Calculated properties

crystal & symmetry & theory & HSE06 coherence fraction κC/(κP + κC) at 300 K [%] & κL anisotropy (max/min) at 300 K from the HSE06 phonon BTE & κL along the lowest-κ direction at 300 K (HSE06, BTE) [W/m·K] & mean relative phonon linewidth at 300 K (HSE06) [%] & average lattice thermal conductivity at 300 K from the Boltzmann transport equation (HSE06) [W/m·K] \\
\hline
stannite-type Cu2HgGeS4 & - & Boltzmann equation in the hybrid HSE06 & 5.44 & 1.71 & 1.51 & 3.6 & 2.22 \\
AgIn2AsS2 & I-4m2 & Boltzmann equation in the hybrid HSE06 & 2.96 & 2.05 & 1.58 & 2.4 & 2.68 \\